First-principles data

rev-vdW-DF2 run on α-cristobalite SiO2(101) slab bearing 4.9 single silanols (≡Si-OH) per square nanometer of surface, band of the antisymmetric Ga-C stretch of CH3 bonded to Ga (2 modes per cell) at the reacting site after the step Hf-O-H* + GaMe3 → Hf-O-GaMe2* + CH4 (earlier: HfCl4 binds at O-H and loses Cl as HCl, then H2O replaces the grafted group's Cl with OH, releasing HCl (three times)), 1.6 nm² per periodic cell (remark: not checked against measurements; the product may have lower forms; less sure, as it couples to atoms that were held) finished: infrared intensity (per cell, field normal to the surface) = 16 km/mol